a PbZr0.5Ti0.5O3(001) thin-film capacitor (polar tetragonal P4mm phase) with Co-terminated CoAl(001) electrodes at zero bias (short circuit) (17 cation planes thick, ending in (Zr,Ti)O2, ordered alloy, CsCl-type CoAl strained to fit the film, abrupt single-domain model) was studied in r²SCAN+rVV10 (remark: not checked against measurements), where its out-of-plane strain in the film's middle (relative to the bulk at the same in-plane lattice) equals -0.7 % and its mean out-of-plane polar cation-anion offset in the bulk equals 0.42 Å.